First-principles data

Q: What does r2SCAN meta-GGA give for CsC6 [R-3m, #166]?
A: The volume is 17.4 Å³/atom.